Computed values

When Zr(HPO3)2 [#147] is calculated with r2SCAN+rVV10, the Zr root mean square displacement (1D RMSD) at 0 K is 0.038 Å, the H root mean square displacement (1D RMSD) at 0 K is 0.130 Å, the P root mean square displacement (1D RMSD) at 0 K is 0.044 Å and the O root mean square displacement (1D RMSD) at 0 K is 0.069 Å.
We ran r²SCAN on K3LiSi4 [Pnma] and found that its K root mean square displacement (1D RMSD) at 0 K is 0.072 Å, its Li root mean square displacement (1D RMSD) at 0 K is 0.103 Å and its Si root mean square displacement (1D RMSD) at 0 K is 0.063 Å.
When Cu4HfSe4 [#121] is calculated with r²SCAN, the Cu root mean square displacement (1D RMSD) at 0 K is 0.052 Å, the Hf root mean square displacement (1D RMSD) at 0 K is 0.030 Å and the Se root mean square displacement (1D RMSD) at 0 K is 0.042 Å.
We ran r²SCAN on BaEu2ZnO5 [#62] and found that its Ba root mean square displacement (1D RMSD) at 0 K is 0.039 Å, its Eu root mean square displacement (1D RMSD) at 0 K is 0.030 Å, its Zn root mean square displacement (1D RMSD) at 0 K is 0.040 Å and its O root mean square displacement (1D RMSD) at 0 K is 0.062 Å.
When SmTaO4 [P2/c] is calculated with r²SCAN, the Sm root mean square displacement (1D RMSD) at 0 K is 0.030 Å, the Ta root mean square displacement (1D RMSD) at 0 K is 0.027 Å and the O root mean square displacement (1D RMSD) at 0 K is 0.054 Å.
We ran r2SCAN+U on MnP2O6 [#15] and found that its Mn root mean square displacement (1D RMSD) at 0 K is 0.045 Å, its P root mean square displacement (1D RMSD) at 0 K is 0.043 Å and its O root mean square displacement (1D RMSD) at 0 K is 0.063 Å.
When CuMnVO4 [#63] is calculated with r2SCAN+U, the Cu root mean square displacement (1D RMSD) at 0 K is 0.064 Å, the Mn root mean square displacement (1D RMSD) at 0 K is 0.045 Å, the V root mean square displacement (1D RMSD) at 0 K is 0.039 Å and the O root mean square displacement (1D RMSD) at 0 K is 0.060 Å.
When YSnF7 [P21/c] is calculated with r²SCAN, the Y root mean square displacement (1D RMSD) at 0 K is 0.035 Å, the Sn root mean square displacement (1D RMSD) at 0 K is 0.032 Å and the F root mean square displacement (1D RMSD) at 0 K is 0.066 Å.